First-principles data

| crystal | case | theory | remark | result |
|---|---|---|---|---|
| aqueous oxidation of the Si-H bond of Si(BH3⁻)(SiH3)(OH)-H (a cluster model of silicon with boron) by HO2⁻ | 3 additional explicit water molecules, 1 M etchant, stepwise oxidation | PBE0-D3(BJ)/SMD//B3LYP-D4 | this method missed its lab check; the change with temperature is unreliable; continuum solvation is poor at so high a charge | log10 of the Eyring rate per bond in s⁻¹ (80 °C, 1 mol/L of etchant) -1.1 |
| aqueous-phase reaction SiH(GeH3)2-SiH3 + HF2⁻ (Si–Si cleavage, SiGe cluster model) | associative pathway, 3 additional explicit waters, etchant concentration 1 mol/L | ωB97M-V/C-PCM//B3LYP-D4 | this method missed its lab check; the change with temperature is unreliable | log10 of the Eyring rate per bond in s⁻¹ (80 °C, 1 mol/L of etchant) -5.6 |
| aqueous cleavage of the Si-H bond of Si(SiH3)(PH2)(OH)-H (a cluster model of silicon with phosphorus) by water | associative mechanism, in pure water, 3 extra water molecules treated explicitly | ωB97M-V/C-PCM//B3LYP-D4 | this method missed its lab check; the change with temperature is unreliable | log10 of the Eyring rate per bond in s⁻¹ (80 °C, in pure water) -4.3; log10 of the Eyring rate per bond in s⁻¹ (160 °C, in pure water) -2.7 |
| P–O hydrolysis of PO(OH)2-OSi(OH)3 (PSG cluster model) in pure water | associative mechanism, in pure water, 3 extra water molecules treated explicitly | LC-ωPBE-D3(BJ)/SMD//B3LYP-D4 | this method missed its lab check; the change with temperature is unreliable | log10 of the Eyring rate per bond in s⁻¹ (80 °C, in pure water) -7.3; log10 of the Eyring rate per bond in s⁻¹ (160 °C, in pure water) -3.7 |
| the aqueous oxidation of the Si-Ge bond of Si(GeH3)(OH)2-GeH3 (a cluster model of SiGe) by ClO⁻ | 3 further explicit waters, etchant at 1 mol/L, multistep oxidation | r2SCAN-D4/SMD//B3LYP-D4 | this method missed its lab check; the change with temperature is unreliable; ωB97M-V's barriers for Ge and SiGe are far above those from measured etch rates | log10 of the Eyring rate per bond in s⁻¹ (80 °C, 1 mol/L of etchant) 5.6 |
| aqueous cleavage of the Si-H bond of Si(BH3⁻)(SiH3)(OH)-H (a cluster model of silicon with boron) by OH⁻ | associative pathway, 3 additional explicit waters, etchant concentration 1 mol/L | DLPNO-CCSD(T)/CBS//B3LYP-D4 plus ωB97M-V/SMD solvation | this method missed its lab check; the change with temperature is unreliable; continuum solvation is poor at so high a charge | log10 of the Eyring rate per bond in s⁻¹ (80 °C, 1 mol/L of etchant) -1.4 |
| HO2⁻ oxidation of the germanium–hydrogen bond of Ge(GeH3)2F-H, a cluster representing germanium, in aqueous medium | 3 additional explicit water molecules, 1 M etchant, stepwise oxidation | PBE0-D3(BJ)/SMD//B3LYP-D4 | this method missed its lab check; the change with temperature is unreliable; ωB97M-V's barriers for Ge and SiGe are far above those from measured etch rates | log10 of the Eyring rate per bond in s⁻¹ (80 °C, 1 mol/L of etchant) -2.0 |
| reaction of the F⁻ anion with the silicon nitride model compound Si(OH)3-NH2 to break the Si–N bond under aqueous conditions | 1 further explicit water, etchant at 1 mol/L, associative path | LC-ωPBE-D3(BJ)/SMD//B3LYP-D4 | this method missed its lab check; the change with temperature is unreliable; with so few waters the separated reactants lie too high, so the etchant seems too reactive; ωB97M-V's Si-N barriers are far below those from measured etch rates | log10 of the Eyring rate per bond in s⁻¹ (80 °C, 1 mol/L of etchant) 8.6 |